crystal & symmetry & case & functional & result \\
\hline
shandite Ni3Sn2S2 & - & neutral tin-on-sulfur antisite defect, 28-atom cell & PBE & density of states within about 0.4 eV of the Fermi level 0.530 states/eV per atom \\
ordered AlSe0.5S0.5 & P-6m2 & selenium-site phosphorus, 12.5% P & PBE+D3(BJ) & lattice constant a 3.655 Å; lattice constant c 15.68 Å; mean distance from the doped site to its 3 nearest neighbours 2.295 Å; change in volume per atom -0.907 % \\